DFT results

According to r2SCAN, rhombohedral Ta₂W₃Ti₂ in No. 166 has an e-ph resistivity at 300 K (I ∥ ab) of 33.32 μΩ·cm, a phonon-induced electrical resistivity in the c direction at 300 K of 34.76 μΩ·cm, an electron-phonon interaction constant lambda of 0.847 and an electron mean free path at 300 K of 2.829 nm. According to rev-vdW-DF2, monoclinic ordered Hf₀.₅Ti₀.₅Te₃ in No. 6 has a formation energy from the elements of -0.56 eV atom⁻¹.